orthorhombic Fe1 Ru2 S6 [Pca2$_1$], ISPIN = 1 | r²SCAN+rVV10 | formation energy: -0.67 eV per atom
hexagonal K1 Nb1 O2 [P6$_3$/mmc] | r²SCAN+rVV10 | volumetric mass density: 5.45 g/cm^3 | energy relative to competing phases: -8 meV/atom | atomization energy per atom: 5.73 eV per atom
monoclinic Hf2 Te5 [P2$_1$/m] | r²SCAN | volumetric mass density: 7.37 g/cm^3 | energy relative to competing phases: 26 meV/atom | atomization energy per atom: 4.27 eV per atom
rhombohedral B2 O7 Sb2 Sr1 [R32] | the RPA on formation and cohesion (on r²SCAN's orbitals) | energy of formation from the elements within the RPA: -2.28 eV per atom | atomisation energy per atom within the random phase approximation (RPA): 5.23 eV per atom
trigonal As2 O6 Pt1 [P$\bar{3}$1m] | HSE06 | calculated direct band gap: 2.17 eV
orthorhombic Ba1 O5 Zn4 [Pmn2$_1$] | r²SCAN | calculated direct band gap: 1.14 eV
tetragonal Ni4 Pd1 [I4/mmm] | r²SCAN+rVV10 | magnetic moment per atom: 0.65 μB/atom
orthorhombic Co2 Pd1 S4 [Imma], u: 10.0, j: 1.3, double counting: fixed, bands: pbesol, kelvin: 600 | PBEsol+DMFT at 600 K with U = 10 eV, J = 1.3 eV and a fixed double counting | relative DMFT spectral weight of the magnetic ions at the poorer gap edge (taken as 0 for no gap or a gap set by a wide band): 0.00 %
monoclinic Cu3 In1 Mn1 O6 Sn1 [C2] | r²SCAN+U (remark: the magnetic order is undecided) | magnetic moment per atom: 0.00 μB/atom
rhombohedral C1 N1 Nb2 [R$\bar{3}$m] | r²SCAN | formation energy: -0.91 eV per atom
orthorhombic Bi1 O4 Ru1 [Pbcn] | HSE06 | calculated band gap: 1.46 eV
RhZrSbSe5 [Pm], no spin | r²SCAN+rVV10 | formation energy: -0.79 eV per atom
ZnInGeN3 [P21] | r²SCAN | formation energy: -0.24 eV per atom
orthorhombic Ge1 Mg1 O2 [Pca2$_1$], ISPIN = 1 | r²SCAN | volumetric mass density: 3.60 g/cm^3 | atomization energy per atom: 4.88 eV per atom
PbFe6O10 [F23] | r²SCAN+U | volumetric mass density: 4.63 g/cm^3
tetragonal Ag2 Mg1 Se4 Sn1 [I$\bar{4}$2m] | HSE06 | calculated direct band gap: 1.02 eV
tetragonal Cs1 Se2 V1 [I$\bar{4}$2d] | a test of r²SCAN+rVV10's magnetic order (no splitting calculated) (remark: not an altermagnet) | HSE06 mean altermagnetic band splitting: 0.000 eV
monoclinic Au1 Li2 O4 Si1 [C2/c] | r²SCAN | bulk modulus: 92 GPa
monoclinic C1 Nb2 S4 Sr3 [C2/c] | r²SCAN | magnetic moment per atom: 0.00 μB/atom
orthorhombic Co1 Pd11 Ti4 [Amm2] | PBEsol | magnetic moment per atom: 0.02 μB/atom
trigonal Al2 Fe1 Sb3 [P3m1] | r²SCAN | largest site-resolved magnetic moment: 3.41 Bohr magnetons | saturation magnetization: 0.00 T | lowest energy among non-FM spin configurations, referenced to FM: -195 meV per magnetic atom
Be3Te8SeO16F12 [Pm] | HSE06+D3 | magnetic moment per atom: 0.00 μB/atom
triclinic Ge3 Rh3 Ta1 [P1] | r²SCAN | volumetric mass density: 10.48 g/cm^3 | energy relative to competing phases: 71 meV/atom | atomization energy per atom: 5.64 eV per atom | density of states at the Fermi level: 0.25 per eV per atom
Cu2CoSbO5 [C2/c] | r²SCAN+U+rVV10 | formation energy: -1.13 eV per atom